DFT results

| Formula | Symmetry | Functional | Remark | Energy relative to the composition-weighted average of SiO₂ and SnO₂ in their P3221 forms [meV atom⁻¹] |
|---|---|---|---|---|
| monoclinic O₆Si₂Sn | C2, No. 5 | HSE | doubtful: it includes the strain energy of another functional's geometry | 2.932 |